When the I adatom on F-precovered, Si-terminated NbSi<sub>2</sub>(10-12) (16.3 F/nm²) (lateral cell area: 1.53 nm²) is calculated with rev-vdW-DF2 (remark: the surface itself rearranges; the layer rearranges into a higher form than its reference, and a lower one may exist; the layer has a lower arrangement that the search missed; may include a further rebuilding of the surface), the net atoms-in-molecules (AIM) charge of the adsorbate is -0.27 e, the work function shift upon adsorption is 0.03 eV and the highest harmonic wavenumber of the adsorbate is 144 1/cm.
We ran r2SCAN ΔSCF on the point defect Os<sub>Hf</sub> in monoclinic hafnium(IV) oxide (P2<sub>1</sub>/c) (charge -2, atom: O with 3 Hf at 2.06 to 2.11 Å, 2.9 Å from the defect) (remark: such values missed their lab check) and found that its O 1s XPS chemical shift vs. the equivalent site in the defect-free crystal is -1.12 eV, its O 1s binding energy minus its site-averaged value in the defect-free lattice is -0.88 eV, its O 1s BE shift due to initial-state effects, relative to the same lattice site in the pristine bulk is -1.05 eV and its screening contribution to the O 1s binding-energy shift with respect to the corresponding site in the pristine crystal is -0.07 eV.